At the r²SCAN level, W on an Al site at the Σ9 (221)[1-10] symmetric tilt grain boundary of CsCl-structured RuAl (solute on the roomiest Al site, 0.80 nm² of boundary per solute atom) (remark: not checked against measurements) shows a segregation energy from a substitutional site in bulk RuAl (negative if bound) of 0.61 eV. At the r²SCAN level, Mn substituting for Ru at the coincidence interface of RuAl(110) with O-terminated α-quartz SiO2(0001) (substituting on the most open Ru site, one solute atom per 1.26 nm², matched at 10:6 surface cells, rotated by 0°, SiO2 strained by 1.1% and -1%) (remark: not checked against measurements; an idealized interface, with no sites tried inside the SiO2; the partner has distorted; the host has moments that may be an artifact; the interface was relaxed in a higher electronic state) shows a segregation energy from a substitutional site in bulk RuAl (negative if bound) of -1.07 eV.